DFT results

Pt₁₁Sn₁₂Te₁₂Zn in P1, (1̄11) surface plane, slab: large
functional: RPBE
O adsorption energy (RPBE): 0.04 eV
ΔE_ads(CO) at the RPBE level: -0.62 eV
DFT-RPBE adsorption energy of atomic oxygen minus that of CO: 0.66 eV

O₃STi₂ in P4/nmm
functional: HSE
calculated VBM–CBM gap: 1.74 eV

CuB2O4 in I-42d
functional: r2SCAN+U
heat of formation: -2.18 eV/atom

AlCsS₂ in C2/c, (010) surface plane
functional: r²SCAN
ionization energy: 4.78 eV